First-principles data

[CCSD(T)//ωB97X-D3(BJ)] gas-phase dissociation AlMePh → AlMe + Ph (remark: not checked against measurements): bond dissociation energy at 0 K = 2.32 eV
[PBE0-D3(BJ)] gaseous S(NH2)2: S-N distance (centre to ligand) = 1.672 Å, intrinsic atomic orbital charge on the central S = 0.43 e, Bader charge on the central S = 0.94 e
[r2SCAN with HSE06 band edges] monoclinic ZrO2, Mo in an interstitial position (Mo(i)) (remark: a lower state may be missing; an unsure finite-size correction; such peaks were too low in GaN): emission peak if radiative (hole capture at charge +2) = 1.86 eV
[harmonic transition-state theory on rev-vdW-DF2] dissociation of cyclo[CH2CH2CH2CH2CH2CH]* into cyclo[CH2CH2CH2CH2CHCH]* and H* on the Si-terminated (112) surface of tetragonal WSi2 (remark: this method missed its lab check on barriers): log10 of the forward rate constant in s⁻¹ (200 °C) = -3.6, log10 of the forward rate constant in s⁻¹ (300 °C) = -0.6, log10 of the forward rate constant in s⁻¹ (400 °C) = 1.4, log10 of the backward rate constant in s⁻¹ (300 °C, per site at unit coverages) = 1.0
[scalar-relativistic r2SCAN] an isolated pair of neutral Br and Hf atoms, lowest electronic state found, positive if the Hf end is positive: dipole moment (1.4 Å apart) = 0.19 D, dipole moment (1.5 Å apart) = 0.45 D, dipole moment (1.6 Å apart) = 0.50 D, dipole moment (1.8 Å apart) = 0.30 D, dipole moment (2 Å apart) = 0.17 D, dipole moment (2.2 Å apart) = 0.37 D
[r2SCAN] amorphous InGaZnO4 (a-InGaZnO4), O atom (bonded to 2 In, 1 Ga and 1 Zn; 3.74 Å from the defect) at an O vacancy holding two H (charge +2; as one H on metal and a hydroxyl; the missing O was bonded to 3 In and 1 Zn; nearest metals Zn at 1.7 Å, In at 2.2 Å, In at 2.3 Å, In at 2.5 Å and Zn at 3.0 Å) (remark: not checked against measurements; a learned potential made the glass; without the cell's charged background, about 0.2 eV higher per unit of positive charge; with the core hole its sign may differ): initial-state O 1s binding-energy shift (relative to its element's mean in the defect-free film) = 0.95 eV, initial-state O 1s binding-energy shift (relative to the same atom without the defect) = 0.44 eV
[rev-vdW-DF2] reaction MoH2Cp2* → MoH2(cyclo[CCHCHCHCH])(Cp)* + H* on Si-terminated tetragonal MoSi2(112) precovered with 15.7 Si per nm², 1.65 nm² surface supercell (remark: the barrier may be far too high, as the path may not begin at the reactant's lowest pose; the surface itself rearranges; the layer rearranges into a lower form than its reference; the search may have missed a lower arrangement of the layer; the layer is metastable): C-H distance in the transition state (breaking bond) = 1.46 Å, magnitude of the transition state's imaginary frequency (rigid slab) = 1024 cm-1, net Bader charge on the adsorbate in the transition state = -0.77 e, zero-point correction to the forward barrier = -0.28 eV
[LDA] polar orthorhombic (Pca21) HfO2, (001) film at -1% biaxial strain (remark: not checked against measurements): lattice constant a = 5.131 Å, lattice constant b = 4.928 Å, lattice constant c = 5.032 Å
[r2SCAN-D4//ωB97X-D3(BJ)] gas-phase dissociative electron attachment e⁻ + BBr3(PMe3) → BBr2(PMe3) + Br⁻ (remark: not checked against measurements): thermochemical threshold energy at 0 K = 0.43 eV
[r2SCAN+rVV10] wz-AlN:Zn,Zr with 8.33% Zn and 8.33% Zr as percentages of all cation sites, (0001) film, in-plane biaxial strain -3%, a single quasi-random Al40Zn4Zr4N48 configuration (remark: this method missed its lab check): electromechanical coupling kt² = 3.8 %
[HSE06 ΔSCF on r2SCAN+rVV10 geometries] α-cristobalite SiO2(101) with 4.9 single silanols per nm², Ru atom (in a molecule with no bond to the surface; bonded to 10 C) of intact adsorbed (2,4-dimethylpentadienyl)(ethylcyclopentadienyl)ruthenium, coverage 0.61 per nm² (remark: its lab check passed, but had no case like this; its calibration, in a metal, may not carry over; less sure for a transition metal in a compound): core-level Ru 3d5/2 binding energy (from the vacuum level of the adsorbate-free surface, calibrated to one measured line) = 286.00 eV
[PW6B95-D3(BJ)//ωB97X-D3(BJ)] the product complex of the gas-phase reaction Si(CH3)3(OCH3) + HOSiH2OSiH2OH → Si(CH3)3(OSiH2OSiH2OH) + CH3OH, singlet; path: proton relay through the neighboring OH; second reactant: a molecular model of a pair of neighbouring silanols; surface modeled: silica (remark: not checked against measurements): enthalpy at 298 K relative to the separated reactants = -66.3 kJ/mol
[r2SCAN+rVV10] bare Pt(111), HfCl4 adsorbed on a full inhibitor layer of ethanol (bound by EtOH → C2H5O* + ½ H2; 4.2 per nm²), 1.67 nm² cell (remark: not checked against measurements; the reference layer relaxed to a lower form): molecular adsorption energy (negative if bound) = -1.66 eV
[r2SCAN] In-Ga-Zn oxide (amorphous, 5:1:3 metal atomic ratio), Zn atom (bonded to 4 O at 1.92 to 2.04 Å), pristine, quenched model 2 (remark: such values missed their lab check; a learned potential made the glass): quadrupole coupling C_Q of ⁶⁷Zn = -16.9 MHz, field-gradient asymmetry η = 0.36
[PW6B95-D3(BJ)//ωB97X-D3(BJ)] the gas-phase protolysis Ir(MeCp)(cod) + HCl → Ir(cod)Cl + MeCpH, MeCpH: 1-methylcyclopentadiene, cod: 1,5-cyclooctadiene (remark: the same calculation in ωB97M-V missed its lab check on activation energies; the saddle lies below the separated products): activation enthalpy at 298 K (from separated reactants, singlet path) = 89.7 kJ/mol
[r2SCAN+rVV10] zero-bias junction of w-Zn0.67Mg0.33O(0001) with N-terminated NbN(111) on both sides, thickness = 8 cation planes, lower-concentration cation in ordered zigzag chains, misfit strain applied to the rock-salt NbN electrodes, abrupt interfaces and a single domain assumed (remark: not checked against measurements; an electrode reconstructed; a band edge is near the Fermi level in r2SCAN+rVV10, so carriers may spill into the film): out-of-plane zero-field polarization of the structure in the film's middle (counted from the layered hexagonal structure) = 83.1 μC/cm², electric displacement field in the film's middle = 83.5 μC/cm²